formula & space group & system & theory & result \\
\hline
ThNiP & P6$_{3}$/mmc & - & r2SCAN & density 9.69 g/cm³; energy above competing phases -48 meV/atom; cohesive energy 5.96 eV/atom; states at Fermi level 0.77 per eV per atom \\
KTiCl$_{3}$ & C2/m & - & r2SCAN+U & calculated band gap 2.2 eV \\
ZrRhP & F-43m & - & HSE06 & calculated least direct gap 2.32 eV \\
RbHf$_{2}$S$_{4}$ & P2$_{1}$/m & no spin & r2SCAN+rVV10 & volume 26 Å³ per atom \\
H$_{4}$POBr & Cm & - & r2SCAN+D4 & energy of formation -0.5 eV per atom \\
LiTlZn2Se4 & I-42m & - & r2SCAN+rVV10 & energy of formation -0.8 eV per atom \\
tetragonal K$_5$RbO$_3$ & P4/nmm & - & PBEsol & volume 21 Å³ per atom \\
CsAlGe3O8 & P-1 & - & r2SCAN+rVV10 & volume 12 Å³ per atom \\
Li$_{2}$ZnF$_{4}$ & Cmmm & no spin & r2SCAN+U & energy of formation -2.9 eV per atom \\
LaGa2Ge2 & I4/mmm & no spin & r2SCAN & volume 21 Å³ per atom \\
Zn$_{2}$Pt$_{3}$O$_{8}$ & R3m & - & r2SCAN & bulk modulus 82 GPa \\
LiCoSbO4 & P31m & - & r2SCAN+U & energy of formation -1.6 eV per atom \\